DFT results

According to r²SCAN+SOC, orthorhombic In2VTi3Hf2C2 in Fmmm (remark: doubtful: the cell and its end members may not have kept one structure) has a formation energy referenced to the P4/mmm phases of HfTi2InC and HfV2InC of 3.445 meV/atom.